Ir5Pt (space group No. 65), (010) face, 5.8 Å film by HSEsol -> average DOS within approximately ±0.2 eV of the Fermi level 1.022 states/eV per atom
RuRh3 (space group No. 194), (0001) face, 4.3 Å film by r2SCAN (remark: doubtful) -> average DOS within approximately ±0.2 eV of the Fermi level 1.853 states/eV per atom
Y6FeSn2 (space group No. 189), (10-10) face, 20.9 Å film by vdW-DF2 -> average DOS within approximately ±0.2 eV of the Fermi level 0.945 states/eV per atom, spin polarization ratio near the Fermi energy -2.01 %, maximum spin magnetic moment on a single atom 1.606 Bohr magnetons
Y2RhZn6 (space group No. 164), (11-20) face, 5.6 Å film by HSE12s -> average DOS within approximately ±0.2 eV of the Fermi level 0.510 states/eV per atom
scandium monoarsenide (ScAs), slab cut parallel to the (001) plane, about 14 Å thick, with Y for the outermost Sc by r²SCAN+SOC -> average DOS within approximately ±0.2 eV of the Fermi level 0.103 states/eV per atom
CaFe2Si2 (space group I4/mmm), (101) surface, 7.2 Å film by HSE06 -> average DOS within approximately ±0.2 eV of the Fermi level 0.334 states/eV per atom, spin polarization ratio near the Fermi energy 26.87 %, maximum spin magnetic moment on a single atom 2.742 Bohr magnetons
MgRuO4, slab cut parallel to the (001) plane, about 8 Å thick ({101} on the underlying tetragonal axes) by PBEsol -> average DOS within approximately ±0.2 eV of the Fermi level 0.849 states/eV per atom
Sr2MgZn (space group No. 123) by rMS-RPBEl -> average DOS within approximately ±0.2 eV of the Fermi level 0.782 states/eV per atom, average band velocity magnitude at E_F 4.342 10⁵ m/s